With DFT-LDA, we obtain for PbSnCl6 [Pmma] (remark: doubtful: it includes the strain energy of another functional's geometry) an E_form of -0.9 eV atom⁻¹.

Calculations on MgFeO3 [R-3] with GGA-PBE yield an electron spin polarization in an energy window around EF of -100 % and a highest spin magnetic moment among all atomic sites of 1.609 Bohr magnetons.